Calculated properties

Q: What does DFT-PBEsol give for Si substituting for C (site 4 of 4) in Ti5Mo2C7 (R-3m) (14.3% Si)?
A: The N(E) within ~0.4 eV of EF is 0.415 states/eV per atom.

Q: What does DFT-PBEsol give for N substituting for S (6-fold site) in Ca3Sc3ZnS8 (R-3m) (1 in 16)?
A: The N(E) within ~0.4 eV of EF is 0.149 states/eV per atom.

Q: What does BEEF-vdW give for Cu substituting for Pd in ZrPdIn5 (P4/mmm) (1 in 4)?
A: The N(E) within ~0.4 eV of EF is 0.532 states/eV per atom.

Task: estimate the DFT (r2SCAN) result for Al4Co4Ni4Cu3Ag (Immm).
Answer: N(E) within ~0.4 eV of EF 0.631 states/eV per atom, spin polarisation in the vicinity of the Fermi level -49.13 % and maximum spin magnetic moment on a single atom 1.199 Bohr magnetons

Q: What does hybrid DFT (HSE06) give for a neutral vacant W site in Ti4WIn3 (#123) (32-atom cell)?
A: The N(E) within ~0.4 eV of EF is 0.549 states/eV per atom.

Task: estimate the DFT (r2SCAN) result for a substitutional Sc impurity at the Ca site in CaCuO2 (#123) (1 in 8).
Answer: N(E) within ~0.4 eV of EF 0.162 states/eV per atom

Task: estimate the vdW-DF-C09 result for a substitutional Sr impurity at the La site in LaTi2O6 (#121) (1 in 4).
Answer: N(E) within ~0.4 eV of EF 0.483 states/eV per atom

Q: What does OFR2 give for a neutral vacant Mg site in MgPt2In (#139) (32-atom cell)?
A: The N(E) within ~0.4 eV of EF is 0.282 states/eV per atom.

Task: estimate the HSE12s result for Zr4MoIr3 (#139).
Answer: N(E) within ~0.4 eV of EF 0.328 states/eV per atom

Q: What does r²SCAN+rVV10 give for a substitutional Sn impurity at the Zn site (site 1 of 2) in CaNi2Zn3 (#191) (5.56% Sn)?
A: The N(E) within ~0.4 eV of EF is 0.450 states/eV per atom.

Task: estimate the SOGGA result for LaPd4Ag2 (#139).
Answer: N(E) within ~0.4 eV of EF 0.420 states/eV per atom

Task: estimate the hybrid DFT (HSE06) result for a substitutional Sb impurity at the Si site in Sc4SiTe3 (#139) (1 in 4).
Answer: N(E) within ~0.4 eV of EF 0.372 states/eV per atom

Q: What does vdW-DF3-opt1 give for a substitutional La impurity at the Ti site (site 2 of 2) in TiAl3 (titanium trialuminide) (#139) (12.5% La)?
A: The N(E) within ~0.4 eV of EF is 0.401 states/eV per atom.

Task: estimate the DFT (r2SCAN) result for PdBiSe (P213).
Answer: N(E) within ~0.4 eV of EF 0.395 states/eV per atom

Task: estimate the v2-sregTM result for YZnGa2 (#123).
Answer: N(E) within ~0.4 eV of EF 0.343 states/eV per atom

Task: estimate the DFT (r2SCAN) result for a substitutional Mo impurity at the Cr site in tetragonal dichromium boride (1 in 16).
Answer: N(E) within ~0.4 eV of EF 0.748 states/eV per atom

Task: estimate the DFT-PBEsol result for a neutral Mo antisite on the Sn site in MoSn2 (#140) (24-atom cell).
Answer: N(E) within ~0.4 eV of EF 0.594 states/eV per atom

Q: What does DFT-PBEsol give for a neutral native Sc interstitial in Sc2Sn3Bi (#141) (24-atom cell)?
A: The N(E) within ~0.4 eV of EF is 0.521 states/eV per atom.

Q: What does DFT (r2SCAN) give for Sn substituting for Ge in Pt7AlGe2 (I4/mmm) (1 in 6)?
A: The N(E) within ~0.4 eV of EF is 0.388 states/eV per atom.

Q: What does DFT (r2SCAN) give for Sc4SnN2S (#187)?
A: The N(E) within ~0.4 eV of EF is 0.340 states/eV per atom.

Q: What does rVV10 give for a neutral native Se interstitial in Ta2TiPt2Se10 (#1) (30-atom cell)?
A: The N(E) within ~0.4 eV of EF is 0.355 states/eV per atom.

Task: estimate the OFR2 result for a neutral vacant Y site in YZnIn6 (#123) (32-atom cell).
Answer: N(E) within ~0.4 eV of EF 0.486 states/eV per atom

Q: What does HISS give for a neutral vacant Ir site (site 1 of 3) in Ir5In3 (#65) (32-atom cell)?
A: The N(E) within ~0.4 eV of EF is 0.418 states/eV per atom.

Q: What does BLYP give for MgGa2 (Fd-3m)?
A: The N(E) within ~0.4 eV of EF is 0.447 states/eV per atom.

Task: estimate the hybrid DFT (HSE06) result for Ca3Ni7Ge2 (#166).
Answer: N(E) within ~0.4 eV of EF 0.366 states/eV per atom

Task: estimate the DFT-PBEsol result for Y2HfZrZn12 (P-6m2).
Answer: N(E) within ~0.4 eV of EF 0.428 states/eV per atom and ΔE_mix vs. P-6m2 YZrZn6 and P-6m2 YHfZn6 -0.007 meV per atom

Q: What does HSE12s give for Hf2S (P63/mmc)?
A: The N(E) within ~0.4 eV of EF is 0.369 states/eV per atom.

Q: What does hybrid DFT (HSE06) give for Pb substituting for Al (next to 1 N) in In3Al2N4As (Cm) (1 in 6)?
A: The N(E) within ~0.4 eV of EF is 0.081 states/eV per atom.

Q: What does hybrid DFT (HSE06) give for TaCoAl5 (P4/mmm)?
A: The N(E) within ~0.4 eV of EF is 0.362 states/eV per atom.

Task: estimate the HSEsol result for Mg2Th (#227).
Answer: N(E) within ~0.4 eV of EF 0.781 states/eV per atom

Q: What does hybrid DFT (HSE06) give for Zr2MoCu (#225)?
A: The N(E) within ~0.4 eV of EF is 0.576 states/eV per atom.

Q: What does r²SCAN+SOC give for a substitutional Hf impurity at the Zr site in Zr2CuAl5 (#55) (1 in 8)?
A: The N(E) within ~0.4 eV of EF is 0.251 states/eV per atom.